the reaction AlH3(N(CH3)3)* → AlH3* + N(CH3)3* on Al/Ru-terminated RuAl(110) by optB88-vdW//rev-vdW-DF2 (remark: the same calculation in rev-vdW-DF2 missed its lab check; it probably has a faster way to split) => activation energy from the adsorbed reactant 0.71 eV, E_TS − E(gas-phase reactant) -2.86 eV
amorphous indium titanium oxide (In:Ti = 5:1 in atomic ratio) with interstitial hydrogen, avg. over sites by HISS + transition-state theory with r2SCAN prefactors (remark: a learned potential made the glass; not checked against measurements; leaves out hops that are too fast for the theory, which lowers the mean) => common logarithm of the proton jump frequency in s⁻¹ from one O to another over the lowest barrier, charge state +1, at 100 °C 2.3, common logarithm of the proton jump frequency in s⁻¹ from one O to another over the lowest barrier, charge state +1, at 250 °C 5.5, common logarithm of the proton jump frequency in s⁻¹ from one O to another over the lowest barrier, charge state +1, at 400 °C 7.3
diamond-cubic Ge, vacancy-P pair (V(Ge)–P(Ge)), at the measured lattice, charge -2, spin 1/2, about Cs symmetry, nucleus: Ge with 3 Ge at 2.48 to 2.53 Å, with the most spin, mean of 2 alike by HSE06 (remark: probably depends on the cell's size; sensitive to the k-mesh; the isotropic part lacks core polarization) => ⁷³Ge hyperfine principal value A_1 (ordered by increasing magnitude) -177 MHz, ⁷³Ge hyperfine principal value A_2 (ordered by magnitude) -179 MHz, principal component of A(⁷³Ge) with the largest absolute value -198 MHz
In0.5Ga0.5As(110) (clean surface), etch step *GaBr2 + HBr(g) → *GaBr2-Br + H (on 1 As), where Br is shared with In (HBr splitting its H-Br bond; once the site has reacted with 2 HBr), lateral cell size: 1.46 nm² by rev-vdW-DF2//r2SCAN+rVV10 (remark: not checked against measurements; the alloy is an ordered stand-in) => adsorption energy E_ads before reaction (negative = exothermic) -0.42 eV, energy change on forming the product from the separated reactants -0.76 eV
amorphous Ga-Zn oxide (Ga:Zn = 5:1), O atom (bonded to 2 Ga and 1 Zn; 3.06 Å from the defect) at interstitial H (charge +1; as a hydroxyl; nearest metals Ga at 2.4 Å, Ga at 2.5 Å, Ga at 2.7 Å, Ga at 3.1 Å and Ga at 3.4 Å) by r²SCAN (remark: such values missed their lab check; a learned potential made the glass; includes a lasting rearrangement of the glass) => C_Q(¹⁷O) 5.46 MHz, quadrupolar asymmetry 0.24
the reaction N2H4* → NH2NH* + H* on Ir(111) precovered with 1.9 (EtCp) per nm², 1.61 nm² cell by rev-vdW-DF2 (remark: this method missed its lab check on clean surfaces' barriers; any barrier to entering the layer is left out) => E_TS − E(gas-phase reactant) -0.56 eV
ferroelectric orthorhombic HfO2, La-C pair (La(Hf)–C(O)), defect charge -1, O site with CN = 4, C1 point symmetry by RPBE at r2SCAN's lattice => C-O bond distance at the defect site 1.582 Å
initially bare α-MoO3(010), after replacing 5.4 O per nm² by S, reaction O(surface) + 1/2 S2(g) → S(surface) + 1/2 O2(g), in-plane supercell area: 1.29 nm2 by RPBE//r2SCAN+rVV10 (remark: not checked against measurements; the slab may be too thin) => mean ΔE_rxn from zero up to this coverage 1.67 eV
CH2CCH adsorbed on Mo/Si-terminated tetragonal MoSi2(110) by rev-vdW-DF2 => adsorbate net charge from Bader charge analysis -1.74 e, Δφ on adsorption at 1.25 nm² per adsorbate -0.14 eV, highest harmonic vibrational frequency of the adsorbate 3069 1/cm
amorphous In-Ga-Zn oxide (In:Ga:Zn = 1:2:1), In atom (bonded to 5 O; 3.66 Å from the defect) at an O vacancy holding two H (charge +2; as one H on metal and a hydroxyl; the missing O was bonded to 2 Ga and 1 Zn; nearest metals Ga at 1.7 Å, Zn at 2.1 Å, Ga at 2.9 Å, Ga at 3.1 Å and Zn at 3.3 Å) by LAK on r2SCAN geometries (remark: such values missed their lab check, which had only other elements; a learned potential made the glass; includes a lasting rearrangement of the glass) => ¹¹⁵In nuclear quadrupole coupling constant (C_Q) 98 MHz
amorphous SiO2 with free OH at a surface density of 1.4 groups/nm², one impact of a neutral 5 eV Cl atom, incident along the normal, aimed at a point 0.1 Å from the highest Si atom, on a line that passes 1.28 Å from O at the top and 1.96 Å from H 0.1 Å above the top, slab at 0 K, at the moment of the greatest force on the projectile by r2SCAN molecular dynamics (remark: the total energy wasn't well conserved; one trajectory, not a mean; a learned potential made the glass) => projectile KE 0.42 eV
H-covered AlN(000-1), reaction SiH2Cl2(g) + H* → SiH2Cl* + HCl(g) (exchange with a surface group; the molecule's Cl atom bonds to the surface group's H atom, and the rest of the molecule stays on the surface) at a surface N atom, three in four outer atoms covered by H, A = 1.00 nm² by r2SCAN+rVV10 => outward dipole moment of the cell at the transition state relative to the unreacted surface -0.72 e Å, difference in surface-normal dipole per cell, reacted surface without any gaseous product minus the step's starting surface (positive towards the vacuum) -0.32 e Å
a-Ga-Zn-O (cation ratio Ga:Zn = 2:1), Ga atom (neighbours O at 1.81, 1.84, 1.84 and 1.89 Å; nearest metal Zn at 2.87 Å; 3.58 Å from the defect) at interstitial H (charge +1; as a hydroxyl; nearest metals Zn at 2.4 Å, Ga at 2.4 Å, Ga at 2.6 Å, Zn at 2.6 Å and Ga at 2.8 Å) by HSE06 ΔSCF on r2SCAN geometries (remark: not checked against measurements; a learned potential made the glass; includes a lasting rearrangement of the glass; without the cell's charged background, about 0.2 eV higher per unit of positive charge) => XPS chemical shift ΔE_b of the Ga 2p level relative to its mean in the defect-free film 0.12 eV
amorphous In-Ga-Zn oxide (In:Ga:Zn = 3:2:1), Ga atom (bonded to 4 O; 3.45 Å from the defect) at interstitial H (charge -1; as H on metal; nearest metals Zn at 1.7 Å, In at 2.0 Å, Ga at 3.0 Å, In at 3.3 Å and Zn at 3.4 Å) by r²SCAN (remark: such values missed their lab check; a learned potential made the glass; usually not the lowest form at this charge; includes a lasting rearrangement of the glass) => C_Q(⁷¹Ga) -21.8 MHz, quadrupolar asymmetry 0.78
PdAl in P213, O at a vacancy of Pd near Pd on Al's site by LAK + defect scattering theory (remark: not checked against measurements; another form has nearly the same energy) => residual resistivity per atomic percent in the dilute limit 65.1 μΩ cm per at.%
reaction Ru(PhEt)(chd)* + O* → Ru(chd)* + cyclo[C(CH2CH3)CH(O)CHCHCHCH]* on Ru(10-11), PhEt: ethylbenzene, chd: 1,3-cyclohexadiene by harmonic transition-state theory on rev-vdW-DF2 (remark: this method missed its lab check on barriers; an adsorbate's ring lies on the surface, and has nearly left its metal; a lower path, on which other bonds change too, may exist; only an estimate, as no saddle converged) => lg(k_rev/s⁻¹) at 300 °C, site-normalised, unit coverages -16.4
beta-Ga2O3 in C2/m, Mo on Ga's site, charge +1, spin 1, on the Ga site with 6 O at a mean 2.00 Å, about C1 symmetry, nucleus: Mo with 6 O at 1.94 to 2.11 Å, part of the defect and with the most spin by PBEsol on HSE06 geometries (remark: not checked against measurements) => ⁹⁵Mo quadrupolar coupling constant C_Q 6.49 MHz
NbN in P-6m2, No. 187, vacancy-assisted Ca migration, Nb sublattice, paired with V_Nb, rich limits at the elemental references or the onset of spontaneous vacancy formation, other compounds not considered by r²SCAN (remark: this method missed its lab check; a structure wasn't relaxed in its final electronic state; diffusion in real samples may be far faster) => activation energy of diffusion with equilibrium vacancies, Nb-rich 6.04 eV, activation energy of diffusion with equilibrium vacancies, N-rich 3.38 eV
Ca2Pt2Cd in Immm, No. 71 by RPBE (remark: not checked against measurements) => λ_e-ph 0.228, electron–phonon transport coupling parameter λ_tr for current along a 0.235, electron–phonon transport coupling parameter λ_tr for current along b 0.223, transport electron-phonon coupling strength λ_tr for current along c 0.202, logarithmic average phonon frequency ω_log 10.1 meV
one Si atom on free-standing monolayer H-phase MoS2 with the closest cross-face pair of S vacancies by HSE06-D3(BJ) on r2SCAN+rVV10 geometries (remark: r2SCAN+rVV10 missed the one such barrier measured; bonds of the sheet break open; only between two bound sites, not for getting free; assumes that the spin changes freely; partly strain, at r2SCAN+rVV10's lattice constant) => penetration barrier through the sheet from the landing site 2.39 eV
a-In-Ga-O (cation ratio In:Ga = 1:2), O atom (neighbours Ga at 1.86 Å (which has 4 O), Ga at 1.88 Å (5 O), In at 2.10 Å (5 O)), no defects, quench #1, broadening = 1 eV, energy calibrated to expt. ZnO peak by r2SCAN with a full core hole (remark: not checked against measurements; a learned potential made the glass) => O K-edge absorption cross section at the 1st of 4 peaks 1.11 Mb, O K-edge XANES peak height (absolute cross section, 2nd of 4 peaks) 0.84 Mb, O K-edge NEXAFS cross section at the 3rd of 4 maxima 0.47 Mb, σ_abs at the 4th of 4 O K-edge maxima 0.69 Mb
YAG (Y3Al5O12) in Ia-3d, Sc on Al's site, on the 16a site with 6 O neighbours at a mean 1.92 Å by HSE06 (remark: this charge state isn't settled) => d_NN(Sc–O) at q = +2 1.96 Å, Sc displacement from the ideal lattice site, charge state +2 0.29 Å, d_NN(Sc–O) at q = 0 2.06 Å, Sc displacement from the ideal lattice site, charge state 0 0.00 Å
alpha-Al2O3 in R-3c, Zn on Al's site next to interstitial H, charge -1, spin 1/2, about C3 symmetry, nucleus: H with 1 Zn at 1.77 Å and 1 Al at 1.95 Å, part of the defect and with the most spin by HSE06 (remark: this charge is never the stable one) => isotropic component of the ¹H hyperfine tensor 1363 MHz, T(¹H) (A∥ = A_iso + 2T) 6.20 MHz, net unpaired spin inside the atomic Voronoi polyhedron 0.634 electrons, s-orbital spin population in the atom's PAW sphere 0.355 electrons, N_p↑ − N_p↓ in the atom's PAW sphere 0.001 electrons
[Sr(C6H4O2)(H2O)6](aq) + H2O ⇌ [Sr(C6H4O2)(OH)(H2O)6]⁻(aq) + H⁺(aq), ligand, in any protonation state: catecholate by LC-ωPBE-D3(BJ)/SMD//B3LYP-D4 with no outer waters and a literature proton hydration energy (remark: the same calculation in ωB97M-V/SMD missed its lab check; the method's mean absolute error on like measurements is 4.1 log units) => acid dissociation constant (pKa) at 25 °C 19.5